Sc₂SeS₂ [No. 71] | r2SCAN+rVV10 | bulk modulus K: 62 GPa
HfCdZn₄ [No. 216], no spin | DFT-r2SCAN | bulk modulus K: 99 GPa
Ti2TaMoC4 [P2/m] | DFT-PBEsol | bulk modulus K: 309 GPa
ordered K₀.₅Na₀.₅MgF₃ [No. 225] | r2SCAN+rVV10 | bulk modulus K: 82 GPa